With optB88-vdW, we obtain for TiCu2Al (Fm-3m) an electronic density of states near the Fermi level (within about 0.2 eV) of 0.431 states/eV per atom and a mean magnitude of the group velocity on the Fermi surface of 4.929 10⁵ m/s.

With revPBE, we obtain for GaBNP (P3m1) (+3% biaxial strain in the (0001) plane, other dimensions held) a directional harmonic mean hole mass ⟨1/m<sub>h</sub>*⟩⁻¹ of 0.380 m0.

Calculations on anatase TiO<sub>2</sub> (I4<sub>1</sub>/amd) (pressure: 7.5 GPa) with HSE06 yield a calculated bandgap of 3.57 eV. As measured, TiO2 (anatase, I41/amd) at ambient pressure has a band gap of 3.2 eV.

Calculations on cuprite Cu<sub>2</sub>O (pressure: 4 GPa) with HSE06 yield a calculated E<sub>g</sub> (direct) of 2.144 eV. In the lab, Cu2O (Pn-3m) at ambient pressure shows a band gap of 2.17 eV (300 K, direct).